Calculated properties

rVV10 run on Ir4S3OCl4 (space group #156) (remark: doubtful: the cell and its end members may not have kept one structure) finished: IrSCl–IrOCl mixing energy (P3m1 endmembers as reference) = 9.169 meV/atom